Crystal, Symmetry, System, Functional, Result
RbSb (001), #19, 19.1 Å film, HSE06, E_surf 0.14 J/m²
Cr3FeMn2O8, #166, "neutral vacant manganese site (Va_Mn), 28-atom cell", HISS, calculated HOMO-LUMO energy gap ΔE_HL 0.580 eV; net μ_spin per cell 11 μB; maximum local spin moment 4.239 μB